Simulation summary

Crystal	System	Functional	Remark	Log10 of the forward rate per site in s⁻¹, ignoring the reverse reaction (250 °C)
bare TiN(100) slab	reaction tBuCOOH → O2CtBu* + H* (by O-H scission, with the H going to the surface's N; tBuCOOH = pivalic acid), 1.16 nm² cell, gas at 10 Pa	transition-state theory on r2SCAN+rVV10	this method missed its lab check on sticking probabilities; no saddle was found	4.4